Q: What does PW91 give for an atomically thin sheet of ordered InSe$_{0.5}$S$_{0.5}$ (No. 186) (3-layer-thick film) (remark: doubtful)?
A: The electron affinity is 4.67 eV.

Q: What does PBE give for the (110) surface of CoNiSi2 (Pmm2) (8.7 Å film)?
A: The mean distance to the nearest neighbour is 2.310 Å, the distance between the film's outermost nuclei is 6.708 Å and the shortest distance between two atoms is 2.245 Å.

Q: What does PBE+D3(BJ) give for La2GeI2 (C2/m)?
A: The bulk modulus is 24 GPa.

Task: estimate the PBE+D3 result for the (110) surface plane of stishovite (silicon dioxide) (5.9 Å slab) (remark: doubtful: it includes the strain energy of another functional's geometry).
Answer: surface energy 1.30 J/m²
As measured, SiO2 (phase not stated) has a mean surface energy of 0.307 J/m² (silica).

Q: What does PBEsol give for a neutral N interstitial in GaAl5N3As3 (P3m1) (48-atom cell)?
A: The density of states within about 0.4 eV of the Fermi level is 0.143 states/eV per atom.

Q: What does PBEsol give for HfTi3O8 (Immm)?
A: The volume is 10.8 Å³ per atom.

Task: estimate the r2SCAN+D3(BJ) result for CsKAgBiI$_4$Br$_2$ (No. 119) (remark: doubtful: it includes the strain energy of another functional's geometry).
Answer: formation energy -1.24 eV per atom

Q: What does vdW-DF2 give for ilmenite-type LN?
A: The computed band gap is 3.63 eV.
As measured, LiNbO3 (R3c) has an optical gap of 3.8 eV (single crystal, approximate, absorption edge at 330 nm).

Q: What does PBEsol give for PtTe (R-3m)?
A: The density of states within about 0.2 eV of the Fermi level is 0.460 states/eV per atom and the mean Fermi velocity is 8.191 10⁵ m/s.

Q: What does PBE+D3(BJ) give for Sn$_3$SSe$_5$ (No. 146)?
A: The electron effective mass is 0.28 electron masses.

Q: What does PBE give for the (100) surface of PdNiGe (Pmn21) (3.9 Å film)?
A: The work function is 4.60 eV.

Task: estimate the AM05 result for Au substituting for Cu (site 3 of 3) in η2-AlCu (C2/m) (1 in 15).
Answer: density of states within about 0.4 eV of the Fermi level 0.184 states/eV per atom